First-principles data

According to DD-PBE0 on HSE06 geometries, an arsenic dopant on a nitrogen site in w-AlN (charge +2, spin 1, about Cs symmetry, nucleus: Al with 3 N at 1.83 to 1.85 Å and 1 As at 2.37 Å, 2.37 Å from the atom with the most spin, mean of 2 alike) has a ²⁷Al C_Q of 17.5 MHz and a Voronoi atomic spin population ρ of 0.076 electrons.

At the PBEsol on HSE06 geometries level, As on O's site in alpha-Al2O3 (space group R-3c) (charge 0, spin 1/2, about C2 symmetry, nucleus: Al with 5 O at 1.78 to 2.18 Å, 2.28 Å from the atom with the most spin, mean of 2 alike) shows a ²⁷Al C_Q of -12.6 MHz and a Voronoi atomic spin population ρ of 0.045 electrons.